DFT results

Sc2TeSe (P-6m2) (+4.5% uniaxial strain along [0001]) was studied in HSE, where its electronic density of states near the Fermi level (within about 0.2 eV) equals 0.593 states/eV per atom and its Fermi velocity averaged over the Fermi surface equals 3.552 10⁵ m/s. Within GGA-PBEsol, orthorhombic ThTeF2 (Pmmn) (remark: without LO-TO splitting) is found to have an ω_max(Γ) of 384 1/cm. Within GGA-PBEsol, tetragonal Sr2Mn2OTe2F2 (I4/mmm) (uniaxially strained by -1.5% along [110]) (remark: without LO-TO splitting) is found to have an ω_max(Γ) of 360 1/cm. cubic Y-Ag-Cu-In compound YAgCuIn (F-43m) (at the lattice parameters of ScAgCuIn) was studied in r²SCAN, where its dimensionless electron–phonon coupling λ_el-ph equals 0.279 and its electronic MFP λ_e (T = 300 K) equals 11.47 nm.